Simulation summary

intermetallic MoCoCuAl6 (space group I4mm)
functional: PET-OMat-S (machine-learned potential)
lowest optical phonon frequency at Γ (imaginary shown as negative): 101.2 cm^-1

TaNbP2 (tantalum niobium phosphide) (space group P-6)
functional: PET-OMat-S (machine-learned potential)
lowest optical phonon frequency at Γ (imaginary shown as negative): -41.31 cm^-1

3R-WS2 (space group R3m), -4.5% biaxial strain in the (0001) plane
functional: PBE+D3(BJ)
lowest optical phonon frequency at Γ (imaginary shown as negative): 302.3 cm^-1

BaMgSe2O7 (space group Ama2)
functional: SevenNet-0+D3(BJ) (machine-learned potential)
lowest optical phonon frequency at Γ (imaginary shown as negative): -165.8 cm^-1

Mn3CuF8 (manganese copper fluoride) (space group P2/m)
functional: SevenNet-l3i5 (machine-learned potential)
lowest optical phonon frequency at Γ (imaginary shown as negative): -115.3 cm^-1

LiInTe2 (lithium indium telluride) (space group P3m1)
functional: DFT-PBE
lowest optical phonon frequency at Γ (imaginary shown as negative): 28.52 cm^-1

AsPSeTe2 (space group R3m)
functional: PBE+D3(BJ)
lowest optical phonon frequency at Γ (imaginary shown as negative): 60.02 cm^-1

NaCuH2S2 (space group C2)
functional: DFT (r2SCAN)
lowest optical phonon frequency at Γ (imaginary shown as negative): 83.18 cm^-1

MgZnAl4O8 (magnesium zinc aluminum oxide) (space group F-43m)
functional: DFT-PBE
lowest optical phonon frequency at Γ (imaginary shown as negative): 197.8 cm^-1
⟨ε∞⟩: 3.263

InAg3O2 (indium silver oxide) (space group R-3m)
functional: SevenNet-0 (machine-learned potential)
lowest optical phonon frequency at Γ (imaginary shown as negative): 35.32 cm^-1

PbCd2SSe2 (space group P-3m1), +3.6% biaxial strain in the (0001) plane, other dimensions held
functional: DFT-PBE
lowest optical phonon frequency at Γ (imaginary shown as negative): -84.91 cm^-1

TiO2 (titanium oxide) (space group P4_2/nmc), at the lattice parameters of HfO2
functional: DFT (LDA)
lowest optical phonon frequency at Γ (imaginary shown as negative): -125.4 cm^-1
⟨ε∞⟩: 8.750
direction-averaged n(0): 2.958
measured: unstrained TiO2 (anatase, I41/amd): refractive index = 2.52 (mean index); unstrained TiO2 (rutile, P42/mnm): electronic permittivity = 7.37 (weighted mean over directions)

α-PbO (space group P4/nmm), under biaxial strain of +2.25% in the (001) plane
functional: DFT (LDA)
lowest optical phonon frequency at Γ (imaginary shown as negative): 84.51 cm^-1

Zn6SSe5 (space group R3)
functional: DFT-PBEsol
lowest optical phonon frequency at Γ (imaginary shown as negative): 53.75 cm^-1
⟨ε∞⟩: 7.056
direction-averaged n(0): 2.656

In4Te2SeS (space group P3m1)
functional: PBE+D3(BJ)
lowest optical phonon frequency at Γ (imaginary shown as negative): 20.02 cm^-1

ScY2Al2N5 (scandium yttrium aluminum nitride) (space group C2/m)
functional: PET-OMat-S (machine-learned potential)
lowest optical phonon frequency at Γ (imaginary shown as negative): -204.5 cm^-1